Within r2SCAN, Ti diffusion in bulk Cu (remark: this method missed its lab check) is found to have a migration energy of the Ti–vacancy pair on Cu sites of 0.74 eV.